Computed values

formula & symmetry & theory & formation energy [eV/atom] \\
\hline
BiIn2SbTe6 & Pm & r2SCAN+D4 & -0.29 \\